Simulation summary

In2PAs (Pmm2), neutral P vacancy (site 2 of 3), 32-atom cell
functional: r2SCAN meta-GGA
average displacement of first-nearest-neighbor atoms away from the defect site: -0.215 Å
largest displacement magnitude among host-lattice atoms: 0.440 Å

TlCoCl3 (P63/mmc), (10-10) surface, 11.7 Å film
functional: HSE06 hybrid DFT
remark: doubtful: this k-mesh is coarse for a metal
E_vac − E_VBM: 7.13 eV